Sr+W co-substituted ZrO$_2$ with the tetragonal P42/nmc structure (cation-site fractions: 6.25% Sr, 6.25% W), cell and ions relaxed to zero stress, single Zr$_{28}$Sr$_2$W$_2$O$_{64}$ SQS cell
functional: r2SCAN+rVV10
mean Bader charge of Sr: 1.60 e
mean Bader charge of Zr: 2.69 e
mean Bader charge of W: 3.11 e
mean Bader charge of O: -1.32 e